HSEsol run on CoCu2 (P-6m2), (11-20) surface, 7.4 Å film finished: N(E) within ~0.2 eV of E_F = 0.280 states/eV per atom, largest atomic spin magnetic moment = 2.149 Bohr magnetons
PBEsol run on Nb14RuPt (Cmmm, No. 65), neutral niobium vacancy (site 2 of 6), pure-element reservoirs, 32-atom supercell finished: formation energy = 3.10 eV
HSE06 run on Au2Ag3(10-11) (R-3m, No. 166), film thickness 9.9 Å (remark: doubtful: it includes the strain energy of another functional's geometry) finished: surface energy γ = 0.94 J m⁻²
MVS run on SiSbSe3 (R-3, No. 148), atomically thin sheet, 1-layer finished: electron affinity (EA) = 3.91 eV
optB86b-vdW run on Ba3Ru2BiO9 (P-3m1, No. 164), neutral ruthenium vacancy, 30-site supercell finished: N(E) within ~0.4 eV of E_F = 0.569 states/eV per atom
HISS run on AgZn2Ga (R3m), In substituting for Zn (site 1 of 2), 25% In (remark: doubtful: the k-mesh, or the interpolation on it, may be too coarse) finished: N(E) within ~0.4 eV of E_F = 0.288 states/eV per atom
r²SCAN run on TaNbP2 (C2, No. 5) finished: lattice parameter along the a axis = 4.709 angstrom, length of lattice vector b = 11.43 angstrom, lattice parameter c = 7.443 angstrom, β (conventional cell) = 108.4 deg
SevenNet-l3i5 (machine-learned potential) run on Ca2ZnO3 (Immm, No. 71), neutral oxygen vacancy (site 1 of 2), pure-element reservoirs, 30-atom supercell finished: formation energy = 5.35 eV